Computed values

Q: What does DD-RSH-CAM give for Gd on Si's site in diamond cubic Si [Fd-3m] (remark: not converged with the cell's size; a charge may not be stable; unreliable, as a larger cell changes the relaxation energy greatly; this method missed its lab check on levels)?
A: The lattice reorganization energy λ (h⁺ capture, initial q = -1) is 0.20 eV.

Q: What does DFT (r2SCAN) give for a Re substitutional on Al (Re<sub>Al</sub>) in 2H-AlN (spin magnetic moments of 4 and 5 μB in charge states 0 and -1, respectively, metastable in charge state 0) (remark: such values missed their lab check)?
A: The Franck–Condon shift d<sub>FC</sub> in charge state 0, from the geometry of charge state -1 is 0.91 eV, the Huang–Rhys factor for lattice relaxation after the charge-state change -1 → 0, evaluated in charge state 0 is 36, the effective vibrational energy ħΩ of the charge 0 state along the 0/-1 configuration coordinate is 21 meV, the Franck–Condon shift d<sub>FC</sub> in charge state -1, from the geometry of charge state 0 is 0.90 eV, the Huang–Rhys factor for lattice relaxation after the charge-state change 0 → -1, evaluated in charge state -1 is 34 and the effective vibrational energy ħΩ of the charge -1 state along the 0/-1 configuration coordinate is 22 meV.

Task: estimate the hybrid DFT (HSE06) result for the Ga-vacancy pair (Ga<sub>Zn</sub>–V<sub>Zn</sub>) in wurtzite ZnO (overall spin moment 2 μB when the defect charge is +1, 1 μB when it is 0) (remark: such values missed their lab check).
Answer: Franck–Condon shift d<sub>FC</sub> in charge state +1, from the geometry of charge state 0 0.58 eV, Huang–Rhys factor for lattice relaxation after the charge-state change 0 → +1, evaluated in charge state +1 18, effective vibrational energy ħΩ of the charge +1 state along the +1/0 configuration coordinate 24 meV, Franck–Condon shift d<sub>FC</sub> in charge state 0, from the geometry of charge state +1 0.75 eV, Huang–Rhys factor for lattice relaxation after the charge-state change +1 → 0, evaluated in charge state 0 21 and effective vibrational energy ħΩ of the charge 0 state along the +1/0 configuration coordinate 30 meV

Task: estimate the HISS result for C on O's site next to La on Hf's site in monoclinic HfO2 [P21/c] (on the O site with 3 Hf neighbours at a mean 2.08 Å, net spin 1 μB at charge +2 and 2 μB at charge +1, in a metastable form at charge +1) (remark: it has rearranged away from the named sites; one charge is never the lowest (negative U); such values missed their lab check).
Answer: Franck–Condon shift d<sub>FC</sub> in charge state +2, from the geometry of charge state +1 1.14 eV, Huang–Rhys factor for lattice relaxation after the charge-state change +1 → +2, evaluated in charge state +2 33, effective vibrational energy ħΩ of the charge +2 state along the +2/+1 configuration coordinate 29 meV, Franck–Condon shift d<sub>FC</sub> in charge state +1, from the geometry of charge state +2 1.13 eV, Huang–Rhys factor for lattice relaxation after the charge-state change +2 → +1, evaluated in charge state +1 32 and effective vibrational energy ħΩ of the charge +1 state along the +2/+1 configuration coordinate 30 meV

Task: estimate the DD-r2SCAN result for a vacancy of Si next to interstitial H in 4H-SiC [P63mc] (on the quasi-cubic site of Si, net spin 1 μB at charge -2 and 0 μB at charge -3) (remark: such values missed their lab check).
Answer: Franck–Condon shift d<sub>FC</sub> in charge state -2, from the geometry of charge state -3 0.39 eV, Huang–Rhys factor for lattice relaxation after the charge-state change -3 → -2, evaluated in charge state -2 5.3, effective vibrational energy ħΩ of the charge -2 state along the -2/-3 configuration coordinate 66 meV, Franck–Condon shift d<sub>FC</sub> in charge state -3, from the geometry of charge state -2 0.43 eV, Huang–Rhys factor for lattice relaxation after the charge-state change -2 → -3, evaluated in charge state -3 5.6 and effective vibrational energy ħΩ of the charge -3 state along the -2/-3 configuration coordinate 71 meV

Q: What does hybrid DFT (HSE06) give for the Li-S pair (Li<sub>Ga</sub>–S<sub>N</sub>) in alpha-GaN (overall spin moment 1 μB when the defect charge is 0, 0 μB when it is -1) (remark: from an extrapolated curve; such values missed their lab check)?
A: The Franck–Condon shift d<sub>FC</sub> in charge state 0, from the geometry of charge state -1 is 0.58 eV and the Huang–Rhys factor for lattice relaxation after the charge-state change -1 → 0, evaluated in charge state 0 is 14.

Q: What does DFT (r2SCAN) give for a C substitutional on O (C<sub>O</sub>) in monoclinic ZrO<sub>2</sub> (O site in a shell of 4 Zr, mean radius 2.21 Å, charge states 0 and -1 with net moments of 0 μB and 1 μB respectively, the 0 state being metastable) (remark: one charge is never the lowest (negative U); a lower electronic state was found; such values missed their lab check)?
A: The Franck–Condon shift d<sub>FC</sub> in charge state 0, from the geometry of charge state -1 is 1.25 eV.

Task: estimate the DFT (r2SCAN) result for Zn on Ga's site next to a vacancy of Ga in zinc-blende GaAs [F-43m] (net spin 2 μB at charge 0 and 1 μB at charge -1) (remark: the same atoms are lower as another defect; it has rearranged away from the named sites; the spin is unsure; such values missed their lab check).
Answer: Franck–Condon shift d<sub>FC</sub> in charge state -1, from the geometry of charge state 0 0.65 eV